The (0001) face of ilmenite-type zinc metatitanate (space group No. 148) (Zn-terminated, with 3 O beneath, from the bulk band edges) was studied in r2SCAN, where its EA equals 3.07 eV.
Within r2SCAN with HSE06 band edges, O on As's site in Ga8As7P (space group F-43m) (site 4a at 0 0 0, in the growth that favours it most) (remark: further charges may be stable) is found to have a charge-state +1 formation energy (EF at the VB maximum) of 1.63 eV and a charge-state 0 formation energy (EF at the VB maximum) of 2.45 eV.
Ti on Hf's site next to interstitial O in HfO2 (space group Pca21) was studied in HSE06, where its total magnetic moment in charge state +2 equals 0 μB, its total magnetic moment in charge state 0 equals 0 μB, its total magnetic moment in charge state -2 equals 0 μB, its total magnetic moment in charge state -3 equals 1 μB and its total magnetic moment in charge state -4 equals 2 μB.
The (110) face of tetragonal Ba1 La5 Te8 (space group No. 82) (Te-terminated, with La beneath) was studied in r2SCAN+rVV10, where its WF equals 3.49 eV.
The (101) face of tetragonal Ag1 Al1 Cd2 Te4 (space group No. 121) (terminated by half a layer of Ag, with Te beneath) was studied in r2SCAN+rVV10, where its out-of-plane displacement of outer silver atoms (positive away from the slab centre) equals -1.21 Å.
A magnesium-for-indium substitution (Mg_{In}) in tetragonal Al1 Cu2 In1 Te4 (space group No. 121) (growth conditions giving the lowest defect formation energy) was studied in r2SCAN+rVV10 with HSE06 band edges, where its charge-state 0 formation energy (EF at the VB maximum) equals 0.57 eV and its charge-state -1 formation energy (EF at the VB maximum) equals 0.62 eV.
monoclinic ordered Sn0.5Ge0.5Te (space group No. 6) was studied in r2SCAN+rVV10, where its ΔHf equals -0.14 eV per atom.
The (211) surface of Mg3P2 (space group Ia-3) (ending in Mg2P2 over MgP and, on the other side, ending in MgP over 3 Mg) was studied in r2SCAN, where its average surface formation energy equals 1.10 J/m² and its isotropic part of the mean tensile surface stress equals 0.1 N/m.
A complex of a magnesium-for-hafnium substitution and a strontium-for-hafnium substitution (Mg_{Hf}–Sr_{Hf}) in monoclinic ordered Hf0.5Zr0.5O2 (space group No. 7) (chemically ordered alloy) was studied in r2SCAN, where its metastable (0/−) CTL above the VBM equals 0.33 eV and its metastable (3−/4−) CTL above the VBM equals 1.09 eV.
Within r2SCAN+rVV10 with HSE06 band edges, Si vacancy in Tl2SiS3 (space group P-1) is found to have a (2+/+) CTL above the VBM of 0.31 eV, a (2+/+) CTL below the CBM of 2.33 eV, a (+/0) CTL above the VBM of 0.33 eV, a (+/0) CTL below the CBM of 2.31 eV, a (0/2−) CTL above the VBM of 1.33 eV and a (0/2−) CTL below the CBM of 1.31 eV.
The (110) face of tetragonal Sb4 Sc5 Te1 (space group No. 87) (terminated by half a layer of ScTe, with ScSb beneath) was studied in r2SCAN+rVV10, where its mean tensile surface stress (τ11 + τ22)/2 equals 1.0 N/m.
The (01-1) surface of Cs2Ni(NO3)4 (space group P-1) (ending in O over O and 2 Cs) was studied in r2SCAN+U, where its μ_loc (topmost Ni atoms) equals 1.68 μB.
The (110) face of cubic As1 Ni1 Se1 (space group No. 198) (terminated by half a layer of Se, with Ni2AsSe beneath) was studied in r2SCAN, where its out-of-plane displacement of outer selenium atoms (positive away from the slab centre) equals 0.03 Å.
An oxygen-for-selenium substitution (O_{Se}) in cubic Bi1 Co1 Se1 (space group No. 198) was studied in r2SCAN with HSE06 band edges, where its (+/0) CTL above the VBM equals 0.56 eV and its (+/0) CTL below the CBM equals 0.27 eV.
Within r2SCAN, a dilute Ge solute in Zr6CoGa2 (space group P-62m) (remark: it replaces Ga) is found to have a solution energy E_sol at solute saturation of 0.23 eV and a ΔV of -1.3 Å³ per solute atom.
Within r2SCAN with HSE06 band edges, argyrodite Ag8GeS6 is found to have an EC − EF at the n-type dopability limit of 0.25 eV.
The (10-10) face of trigonal Al3 Cl12 Y1 (space group No. 151) (terminated by 2 Cl, with 2 Al, 4 Cl, 2 Cl, Y (out of YCl2) and 4 Cl beneath, from the bulk band edges) was studied in HSE06, where its VBM depth below vacuum equals 9.51 eV.
Within HSE06, C on Al's site next to Cl on O's site in alpha-Al2O3 (space group R-3c) (remark: C_Al–Cl_O(-2) can rearrange into a lower defect; C_Al–Cl_O(-2) has rearranged away from the named sites; C_Al–Cl_O can rearrange into a lower defect) is found to have a total magnetic moment in charge state -2 of 0 μB.
Within r2SCAN, a self-localized hole in trigonal B1 Ba2 Br1 O3 (space group No. 164) is found to have a polaron stabilization energy of 0.50 eV, an Et − Ev of 1.55 eV and a lattice distortion energy of 1.05 eV.
Within HSE06, a complex of a vacant gallium site and interstitial fluorine (Va_{Ga}–F_{i}) in wurtzite gallium nitride (space group No. 186) (remark: v_Ga–F_i can rearrange into a lower defect) is found to have a (−/2−) CTL above the VBM of 1.97 eV and a (−/2−) CTL below the CBM of 1.23 eV.
Within r2SCAN, Nb/Pt site exchange in alpha-NbPt3 (charge: 0) is found to have a total energy change on exchanging the positions of two nearby atoms of 2.29 eV.
Within HSE06, the (100) face of orthorhombic Ga1 P3 Sr3 (space group No. 64) (terminated by 2 Sr, with 2 P beneath, from the bulk band edges) is found to have an EA of 2.26 eV.
The (211) face of cubic Ir4 Sn4 Sr3 (space group No. 217) (Sn-terminated, with 2 Sn beneath and, on the other side, SrIrSn-terminated, with 2 Ir beneath) was studied in r2SCAN, where its average surface formation energy equals 1.12 J/m² and its isotropic part of the mean tensile surface stress equals 1.3 N/m.
The (001) face of orthorhombic TiO(SO4)·H2O (space group No. 19) (O-terminated, with OH beneath, from the bulk band edges) was studied in r2SCAN, where its EA equals 4.75 eV.
Within r2SCAN, a self-trapped electron in RbBS3 (space group P21/c) is found to have a polaron stabilization energy of 1.38 eV, a depth of the level below the bottom of the conduction band of 2.73 eV, a lattice distortion energy of 1.35 eV and a migration barrier of 0.62 eV.
The (100) face of CsCl-type LiHg (Hg-terminated, with Li beneath) was studied in r2SCAN, where its WF equals 3.96 eV.
The (011) surface of LiLa2HO3 (space group Immm) (ending in O over La, from the bulk band edges) was studied in HSE06, where its EA equals 1.68 eV.
Within r2SCAN, a neutral vacant germanium site (Va_{Ge}) in orthorhombic ordered TiGe0.25Si1.75 (space group No. 24) (μ_Ge at the Ge-rich limit) is found to have a defect formation enthalpy ΔHf of 2.16 eV.
Within r2SCAN, gallium dissolved at low concentration in Heusler Co2FeGe (space group No. 225) (remark: it replaces Ge; with a chemical potential of -0.39 eV for the replaced atom) is found to have a dissolution energy from the elemental solute of -0.82 eV.
Within r2SCAN with HSE06 band edges, a nitrogen-for-oxygen substitution (N_{O}) in monoclinic ordered Hf0.5Ti0.5O2 (space group No. 13) (Wyckoff site 4g, x = 0.25, y = 0.44, z = 0.99) (remark: further charges may be stable) is found to have a free-to-bound emission linewidth at room temperature (electron capture in charge state 0) of 0.68 eV.
The (10-11) face of NiAs-type titanium monosulfide (terminated by half a layer of Ti, with S beneath) was studied in r2SCAN, where its mean tensile surface stress (τ11 + τ22)/2 equals -0.1 N/m.
Yttrium dissolved at low concentration in monoclinic Ni3 Sn4 (space group No. 12) was studied in r2SCAN (remark: it replaces Sn; with a chemical potential of 0.0 eV for the replaced atom), where its dissolution energy from the elemental solute equals -1.05 eV.